DFT results

Task: estimate the r²SCAN result for cubic BN (F-43m) with O on 6.25% of the N sites (5.3×10²¹ cm⁻³) (periodic array of neutral dopants, at the undoped r2SCAN lattice, no spin-orbit coupling) (remark: not checked against measurements; the Fermi level is uncertain).
Answer: E_F − E_C 0.766 eV

Q: What does r²SCAN+rVV10 give for one Sn atom on a substrate-free 1T-TiS₂ single layer with an isolated S vacancy in the upper atomic plane of S (remark: this method missed its lab check)?
A: The energy relative to bulk Sn at its deepest site is 0.15 eV and the relative energy of the deepest site (zero: adatom on pristine sheet) is 0.21 eV.

Q: What does rev-vdW-DF2 give for an ordered monolayer of the alcohol C10H5F17O (R-OH → RO* + H*, R = 1H,1H,2H,2H-perfluorodecyl, H* on a surface anion) on pristine (110) surface of rutile SnO₂ (remark: not checked against measurements; sensitive to the slab's thickness; a small difference, which magnifies errors)?
A: The ΔE_rxn per additional molecule for a coverage change from 1.86 to 2.33 nm⁻² (exothermic if negative) is -1.9 eV and the ΔE_rxn per additional molecule for a coverage change from 2.33 to 3.11 nm⁻² (exothermic if negative) is -2.0 eV.

Q: What does HSE give for F on O's site next to Y on La's site in hexagonal La2O3 (P-3m1) (in its lowest form at each charge) (remark: not checked against measurements)?
A: The formation energy change ΔE_form at the VBM for defect charge -1 and a -1.5% hydrostatic change in cell volume is 66 meV, the formation energy change ΔE_form at the VBM for defect charge -1 and a +1.5% hydrostatic change in cell volume is -78 meV, the E_form(ε_biax = -2%) − E_form(ε_biax = 0), (001) plane, q = -1, E_F = E_V is 143 meV, the E_form(ε_biax = +2%) − E_form(ε_biax = 0), (001) plane, q = -1, E_F = E_V is -265 meV, the formation enthalpy change of the defect in charge state -1 with uniaxial loading along [100] to -1% strain, preferred orientation, Fermi energy at the valence-band edge is -39 meV and the formation enthalpy change of the defect in charge state -1 with uniaxial loading along [100] to +1% strain, preferred orientation, Fermi energy at the valence-band edge is -47 meV.

Q: What does HSE give for the H-Mg pair (Hᵢ–Mg_Ga) in zinc blende gallium(III) phosphide (F4̄3m) (charge -1, spin 1/2, about Cs symmetry, nucleus: Mg with 1 H at 2.13 Å and 4 P at 2.44 to 2.49 Å, part of the defect, 3.92 Å from the atom with the most spin) (remark: this charge is never the stable one; the isotropic part lacks core polarization)?
A: The magnesium-25 hyperfine interaction along the principal axis of weakest coupling is -6.43 MHz, the magnesium-25 hyperfine interaction along the principal axis of second-strongest coupling is -6.43 MHz and the magnesium-25 hyperfine interaction along the principal axis of strongest coupling is -7.94 MHz.

Q: What does PBE0-D3(BJ)//ωB97X-D3(BJ) give for the reactant complex of the gas-phase protolysis NbH3Cp2 + HCOOH → NbH2(HCOO)Cp2 + H2 (spin singlet) (remark: not checked against measurements)?
A: The ΔH_298 with respect to the isolated reactants is -39.2 kJ mol⁻¹.

Q: What does HSE give for the Ge-C pair (Ge_Si–C_Si) in β-trisilicon tetranitride (total spin moment of 1 μB in the -1 charge state and 0 μB in the -2 charge state) (remark: such values missed their lab check)?
A: The spectral width of the emission at T = 0 K (h⁺ capture, initial q = -2) is 0.81 eV.

Task: estimate the rev-vdW-DF2//r²SCAN+rVV10 result for SiMe3Cl adsorbed on fluorinated wurtzite ZnO(0001), with 5.6 bridging F per nm² (coverage 0.92 per nm², intact) (remark: not checked against measurements; the slab has an unscreened polarization field; at best metastable, as a reacted form is lower in r2SCAN+rVV10; a bond of the surface opens).
Answer: adsorption energy, negative when adsorption is favourable -0.82 eV

Task: estimate the RPBE result for the Σ3 (111)[11̄0] symmetric tilt grain boundary in fcc Ag (loaded normal to the GB at 0 K, lateral dimensions fixed, 12-site bicrystal, minimum width 2.9 Å, GB spacing 14 Å, 450 eV cutoff, strain relative to the clean bicrystal length, tension positive) (remark: not fully relaxed).
Answer: normal stress σ at a strain of 24% 6.0 GPa

Task: estimate the HSE06+D3(BJ)//r²SCAN+rVV10 result for an individual carbon adatom on the surface of monolayer 1T-PtSe₂ (remark: not checked against measurements; the adatom is metastable, as it's lower once it enters or rearranges the surface).
Answer: adatom adsorption energy E_ads (gas-phase atom as zero, negative if bound) -3.269 eV

Task: estimate the optB88-vdW//rev-vdW-DF2 result for cleavage of TaBr₅* into TaBr₄* + Br* on a TaSi₂(101̄2) slab terminated by Si and pre-covered by 6.5 CH₃ per nm² (1.53 nm² of surface per periodic cell) (remark: the same calculation in rev-vdW-DF2 missed its lab check on clean surfaces' barriers; the surface itself rearranges; the saddle has no imaginary mode on a rigid slab; the layer rearranges into a higher form than its reference, and a lower one may exist; getting through the layer probably has a higher barrier).
Answer: forward barrier E_a,fwd, referenced to the adsorbed reactant 0.57 eV

Q: What does ωB97M-V/SMD//B3LYP-D4 give for the aqueous cleavage of the Si-O bond of Si(CH₂OH)(OH)₂-OSiH₃ (a cluster model of a low-k film or a silane's monolayer) by H₃PO₄ (explicit solvation by 3 further H2O, 1 mol dm⁻³ etchant, by an associative mechanism) (remark: this method missed its lab check)?
A: The activation free energy at 25 °C (largest rise from the reactants or any earlier minimum) is 64.2 kJ mol⁻¹, the log10(k_Eyring/s⁻¹) per bond at 25 °C with 1 mol/L etchant is 1.5 and the log_10 of the per-bond second-order Eyring rate constant (M⁻¹ s⁻¹) at 25 °C in the dilute limit is 1.5.